HSE06, as a correction to r2SCAN+rVV10 gives the (100) surface of PbGaF7 (P21) an ionisation energy by HSE06 of 12.78 eV and an electron affinity by HSE06 of 9.25 eV.

r2SCAN+rVV10 gives ZnSbO3F (Immm, No. 71) a volume of 11 Å³/atom.